Computed values

At the LAK on r2SCAN geometries level, a Ga atom (bonded to 4 O; 3.10 Å from the defect) at an O vacancy (charge +2; the missing O was bonded to 1 Ga and 3 Zn; nearest metals Zn at 2.1 Å, Zn at 2.1 Å, Ga at 2.1 Å, Zn at 2.3 Å and Ga at 3.1 Å) in InGaZnO4 in the amorphous state (remark: such values missed their lab check; a learned potential made the glass) shows a ⁷¹Ga NMR quadrupolar coupling parameter C_Q of 13.8 MHz. According to r2SCAN+rVV10//rev-vdW-DF2, the reaction CH2CHCH2* + O* → CH2CHCH* + OH* on Ru(0001) (remark: not checked against measurements) has a reaction energy E_rxn, non-interacting separate adsorbates of 0.41 eV. According to r²SCAN, an In atom (with a share of the trapped electrons; neighbours O at 2.15, 2.31, 2.35 and 2.40 Å; nearest metal Zn at 2.76 Å; 4.5 Å from the defect) at interstitial H (charge -1; as a hydroxyl; nearest metals Zn at 2.4 Å, Zn at 2.6 Å, In at 2.7 Å, In at 2.7 Å and Zn at 2.8 Å) in amorphous In-Ga-Zn oxide (In:Ga:Zn = 2:1:3) (remark: not checked against measurements; a learned potential made the glass; it may ionize in a larger cell; metals trap two of the electrons, and in HSE06 such forms are almost never as stable as charge +1; includes a lasting rearrangement of the glass; without the cell's charged background, about 0.2 eV higher per unit of positive charge; with the core hole its sign may differ) has an In 1s BE shift (initial state only) vs. mean In BE of the defect-free film of 0.03 eV and an In 1s binding energy shift without final-state effects, relative to the same atom in the absence of the defect of 0.10 eV. At the scalar-relativistic r2SCAN level, an isolated pair of neutral O and W atoms (lowest electronic state found, the interaction energy over the bare nuclei's repulsion) (remark: not checked against measurements) shows a V(r)/[Z₁Z₂e²/(4πε₀r)] at a separation of 0.5 Å of 0.0508, a V(r)/[Z₁Z₂e²/(4πε₀r)] at a separation of 0.6 Å of 0.0331 and a V(r)/[Z₁Z₂e²/(4πε₀r)] at a separation of 0.7 Å of 0.0214. According to ωB97M-V//r2SCAN+rVV10, H2 adsorbed on a full inhibitor layer of aniline (bound by aniline + OH* → C6H6N* + H2O; 2.3 per nm²) on hydroxylated monoclinic ZrO2(-111), with 4.5 bridging OH per nm² (1.33 nm² cell) (remark: r2SCAN+rVV10 missed its lab check on layers' densities and losses) has an energy of molecular adsorption, with negative values meaning bound of -0.10 eV. At the r²SCAN level, an In atom (bonded to 5 O; 2.54 Å from the defect) at an O vacancy (charge +2; the missing O was bonded to 3 In and 1 Ga; nearest metals Ga at 2.1 Å, In at 2.5 Å, In at 2.5 Å, In at 2.7 Å and In at 3.3 Å) in amorphous In-Ga-Zn-O (In:Ga:Zn = 3:1:1) (remark: such values missed their lab check, which had only other elements; a learned potential made the glass) shows a C_Q (e²qQ/h) of ¹¹⁵In of -358 MHz and an asymmetry parameter η of the electric field gradient tensor of 0.41. According to transition-state theory on ωB97M-V//r2SCAN+rVV10, the reaction O-H* + TaCl5 → O-TaCl4* + HCl (first ligand exchange) on hydroxylated monoclinic HfO2(-111), with 2.3 terminal OH and 2.3 bridging OH per nm² (1.31 nm² cell) (remark: r2SCAN+rVV10 missed its lab check on barriers; other bonds change too; the products lie above the transition state; the saddle may be that of another motion) has a log10[k(100 °C)/s⁻¹], starting from the adsorbed state of -1.3, a log10[k(200 °C)/s⁻¹], starting from the adsorbed state of 1.8, a log10[k(300 °C)/s⁻¹], starting from the adsorbed state of 3.8 and a log10[k(400 °C)/s⁻¹], starting from the adsorbed state of 5.3. At the B2GP-PLYP-D3(BJ)//ωB97X-D3(BJ) level, the gas-phase dissociative ionization e⁻ + TeH → Te + H⁺ + 2 e⁻ (remark: not checked against measurements) shows a thermodynamic threshold energy at 0 K of 16.22 eV. At the ωB97M-V//ωB97X-D3(BJ) level, the gas-phase dissociation ZrF3(NMe2) → ZrF2(NMe2) + F (remark: not checked against measurements) shows a 0 K bond dissociation energy of 6.67 eV. At the GGA-PBEsol level, interstitial K in 4H-SiC (P63mc) (in the lowest form on its migration path) (remark: depends on the cell's size; not checked against measurements) shows a relaxation volume in charge state +1 with the Fermi level at the valence band maximum of 19.5 Å3 and a charge-state +1 relaxation volume, Fermi level pinned to the conduction band edge of 19.7 Å3. At the r2SCAN+rVV10 level, Hf(NMe2)4 adsorbed on bare θ-TaN(0001), ending in Ta (coverage 1.12 per nm², intact) (remark: this method missed its lab check; the surface is metastable, as it has a lower form; at best metastable, as a reacted form is lower in r2SCAN+rVV10) shows an adsorption energy, defined as E(adsorbate/surface) − E(surface) − E(free adsorbate) of -4.07 eV. At the PBEsol on r2SCAN+rVV10 geometries level, a shorted capacitor of wurtzite AlN (0001) between Si-ended CoSi2(111) electrodes (8 cation planes thick, fluorite-type CoSi2 strained to fit the film, abrupt single-domain model) (remark: not checked against measurements; an electrode reconstructed) shows an E_⊥ in the film (normal to the film plane, negative if opposing P) of 2.5 MV/cm. At the ωB97M-V/SMD//B3LYP-D4 level, the second transition state in the aqueous cleavage of the Si-C bond of Si(NH2)3-CH2SiH3 (a cluster model of SiCN) by HF2⁻ (3 further explicit waters, etchant at 1 mol/L, associative path; at this point: Si-O forms and H transfer) shows a Si–C(leaving group) Wiberg bond index of 0.77, an IAO charge on the central Si atom of 1.71 e, an IAO partial charge of the leaving carbon atom of -1.08 e and a Wiberg bond index of the forming Si–O bond of 0.12. According to transition-state theory on rev-vdW-DF2 with r2SCAN+rVV10's prefactor, a single H adatom on clean GaN(10-10) (remark: the same calculation in r2SCAN+rVV10 missed its lab check on barriers) has a hop frequency per pathway in the second easiest direction at 25 °C of 1.2e-22 s⁻¹, a hop frequency per pathway in the second easiest direction at 100 °C of 1.5e-15 s⁻¹, a hop frequency per pathway in the second easiest direction at 250 °C of 1.9e-07 s⁻¹ and a hop frequency per pathway in the second easiest direction at 400 °C of 0.0064 s⁻¹. At the TASK on r2SCAN geometries level, Si-substituted InGaZnO4 (R3m, 11.1% of the In sublattice, 1.4×10²¹ cm⁻³) (crystal with Ga and Zn in separate layers, periodic array of neutral dopants, at the undoped r2SCAN lattice, no spin-orbit coupling) (remark: the same calculation in HSE06 missed its lab check) shows an optical effective mass along the c axis (undoped host, rigid bands, same electron concentration) of 0.557 m_0 and a free-carrier optical mass for light polarized perpendicular to c (rigid-band host, equal electron concentration) of 0.444 m_0. At the r2SCAN+rVV10 level, the reaction Si-H* + GeCl4 → Si-GeCl3* + HCl on Si(100)-(2×1):H with one H per dimer atom (1.18 nm² cell) (remark: not checked against measurements; other bonds change too) shows a reaction energy to the adsorbed products, relative to the separated reactants of -0.41 eV, a ΔE_rxn (separated reactants → separated products) of -0.24 eV and an energy of desorption of the volatile product of 0.17 eV. At the r²SCAN level, an Er dopant on a Zn site (Er(Zn)) in OZn (charge +1) shows an on-site IFC of Er (softest axis) of 16.9 eV/Å², an intermediate principal on-site spring constant k_mid of erbium of 21.9 eV/Å² and a maximum principal value of the onsite force-constant tensor Φ_ii of the erbium atom of 21.9 eV/Å². At the harmonic transition-state theory on RPBE//rev-vdW-DF2 level, Al(C2H5)2* + TaF5* → Al(C2H5)2F* + TaF4* on Al3Ta(110) (Al termination) shows a log10 of the forward rate constant in site⁻¹ s⁻¹ at 200 °C and unit coverages of 10.1, a log10 of the forward rate constant in site⁻¹ s⁻¹ at 300 °C and unit coverages of 10.4, a log10 of the forward rate constant in site⁻¹ s⁻¹ at 400 °C and unit coverages of 10.6 and a base-10 logarithm of the per-site reverse rate constant in s⁻¹ at 300 °C and unit coverages of 4.1. According to DD-RSH-CAM, a substitutional Ag impurity (Ag(Ge)) in Ge (remark: an unsure finite-size correction; spin-orbit coupling matters here, and is left out; less sure for a partly filled d or f shell; this method missed its lab check) has an ε(0/−) − E_v of 0.33 eV and an E_c − ε(0/−) of 0.38 eV. As measured, Ge (Fd-3m) has a defect level above the valence band of 0.13 eV (for Ag, acceptor, first level) and a defect level below the conduction band of 0.09 eV (for Ag, acceptor). At the r2SCAN+rVV10 level, the reaction NMe2* → NMe* + CH3* (ligand's decomposition on a metal; following HNMe2 → NMe2* + H) on clean (110) surface of Mo (1.12 nm² cell) shows a ZPE correction to E_a of -0.11 eV and a zero-point correction to ΔE_rxn of -0.12 eV. According to harmonic transition-state theory on optB88-vdW//rev-vdW-DF2, the reaction OH* → H* + O* on Al/Ir-terminated IrAl(110) (remark: the same calculation in rev-vdW-DF2 missed its lab check on barriers) has a log10 of the forward rate coefficient in s⁻¹ at 200 °C of 5.0, a log10 of the forward rate coefficient in s⁻¹ at 300 °C of 6.4, a log10 of the forward rate coefficient in s⁻¹ at 400 °C of 7.4 and a base-10 logarithm of the per-site reverse rate constant in s⁻¹ at 300 °C and unit coverages of 1.4. At the RPBE level, Hf_Si-V_Si pair in Hf2Si (I4/mcm) (remark: not checked against measurements) shows a binding energy E_b for Si vacancy and Hf on Si's site (energy released on pairing) of 0.75 eV. According to transition-state theory on HSE06-D3(BJ)//r2SCAN+rVV10, tetrakis(dimethylamido)hafnium adsorbed on a-Si2N2O (NH2: 1.7 nm⁻², OH: 3.4 nm⁻², NH: 3.4 nm⁻²) (1.18 nm² cell, gas at 10 Pa) (remark: not checked against measurements; crowded by its periodic images; one patch of a glass that a learned potential made; the adsorbed molecule has a nearly broken bond; the slab has a lower form) has a log10 of the equilibrium fractional coverage of the molecular (non-dissociated) precursor state at 250 °C, ignoring its reactions of -7.2. According to optB88-vdW//r2SCAN+rVV10, the reaction RuO4 → RuO3* + O* at a full inhibitor layer of ethanol (bound by EtOH → C2H5O* + ½ H2; 4.7 per nm²), less one molecule per cell, on Cu(111) (clean surface) (1.48 nm² cell) (remark: not checked against measurements; the inhibitors move aside, over an unknown barrier) has a reaction energy to the adsorbed products, relative to the separated reactants of -2.74 eV. At the r2SCAN+rVV10 level, NF3(ads) on clean Co(0001) (coverage 1.19 per nm², intact) (remark: at best metastable, as a reacted form is lower in r2SCAN+rVV10) shows a deformation energy of the surface of 0.12 eV, an E_def(adsorbate) of 0.02 eV, an interaction energy between the distorted adsorbate and distorted surface of -0.55 eV, an E_c^nl contribution to E_ads of -0.24 eV, a ΔE_ZPE on adsorption of 0.00 eV and a top harmonic vibrational wavenumber of the adsorbate of 778 cm-1. According to r2SCAN+rVV10, Al_6/ML-WSe2 (ML = monolayer) (lowest form found, unreacted with the surface) (remark: this method missed its lab check; the program warned about an electronic state) has an E_b/n relative to isolated adatoms (positive = attractive) of 1.32 eV and an energy to remove one atom from the cluster as an isolated adatom of 2.38 eV. According to r2SCAN+rVV10//rev-vdW-DF2, star-C4 adsorbed on Ir(211) (star-C4: three bare carbon atoms around a fourth) (remark: the same calculation in rev-vdW-DF2 missed its lab check; the surface itself rearranges) has a formation energy relative to CH4(g) and H2(g) of 7.17 eV. According to r2SCAN+rVV10, the etch step (*CH2)2(*O)SiF + HF(g) + H2O(g) → (*CH2)(*O)SiF2 + *CH3 + H2O(g) (HF breaking the Si-C back bond, with H2O as the proton's relay; CH2 in place of two of the site's O neighbours) on hydroxylated low-cristobalite SiO2(101) with 4.9 non-geminal silanols per nm² (1.63 nm² cell) (remark: not checked against measurements) has an E_ads of both molecules together before reaction (negative if bound) of -1.36 eV, a ΔE_rxn (separated reactants → separated products) of -1.07 eV, a final-state energy before desorption, relative to the separated reactants of -1.62 eV and an E_des(product) of 0.55 eV. At the a collision-limit estimate on r2SCAN-D4//PBE0-D3(BJ) level, the gas-phase reaction Ti(NMe2)3(OSiMe3) → Ti(NMe2)3 + OSiMe3 (remark: not checked against measurements) shows a log10 of an upper bound on the high-pressure rate constant in s⁻¹ at 200 °C of -37.4, a log10 of an upper bound on the high-pressure rate constant in s⁻¹ at 300 °C of -27.4 and a log10 of an upper bound on the high-pressure rate constant in s⁻¹ at 400 °C of -20.4. According to HSE06 on r2SCAN geometries, a Zn atom (bonded to 4 O; 3.27 Å from the defect) at an O vacancy holding one H (charge -1; as H on metal; the missing O was bonded to 4 In; nearest metals In at 1.7 Å, In at 2.2 Å, In at 2.3 Å, In at 2.6 Å and In at 3.7 Å) in amorphous In-Ga-Zn oxide (In:Ga:Zn = 5:1:6) (remark: such values missed their lab check; a learned potential made the glass; it may ionize in a larger cell; metals trap two of the electrons, and in HSE06 such forms are almost never as stable as charge +1) has an electric quadrupole interaction constant C_Q(⁶⁷Zn) of -19.7 MHz. According to ωB97X-D3(BJ), gaseous VO(OiPr)3⁺ (doublet, cation of: triisopropoxooxovanadium) has an energy of zero-point vibrations of 8.151 eV. At the transition-state theory on optB88-vdW//r2SCAN+rVV10 level, the reaction Mo(CO)6 → MoC6O6(NH2)* (in which the surface's Si-N bond parts, with what it took from the surface in brackets) at a full inhibitor layer of CF3COOH (bound by CF3COOH + NH2* → C2O2F3* + NH3; 3.4 per nm²), less one molecule per cell, on amorphous Si3N4 with surface densities of 4.3 NH2 and 4.3 NH per nm² (1.16 nm² cell, gas at 10 Pa) (remark: not checked against measurements; its edge-sharing tetrahedra may be unusually reactive; one patch of a glass that a learned potential made; the slab has a lower form; with estimated vibrations) shows a log10(k/s⁻¹) from the adsorbed state at 250 °C of -9.4.